First-principles data

Calculations on monoclinic Li2SO3 in Cc with LDA (remark: doubtful) yield an electron effective mass of 1.34 m_e. Calculations on orthorhombic bismuth selenide iodide in Pnma (+1.6% strain along the [010] axis, no transverse cell relaxation) with LDA yield an electron effective mass of 0.25 m_e. With PBE, we obtain for orthorhombic CaMgAsBr in Pmm2 an electron effective mass of 0.21 m_e. Calculations on wolframite InTaO4 in P2/c with PBE yield an electron effective mass of 1.05 m_e. With PBE, we obtain for tetragonal NaAgTe in P4/nmm an electron effective mass of 0.08 m_e. Calculations on orthorhombic sodium nitrite in Imm2 (+2% uniaxial deformation along [010]) with PBE (remark: doubtful) yield an electron effective mass of 3.23 m_e. Calculations on tetragonal scandium orthotantalate in I4_1md with PBEsol yield an electron effective mass of 0.88 m_e. Calculations on TiO2 in P3221 (-1.6% uniaxial strain along [1-100]) with PBEsol+U yield an electron effective mass of 1.40 m_e. In experiments on unstrained TiO2 (anatase, I41/amd), the electron mass is 1 m_e (single crystal).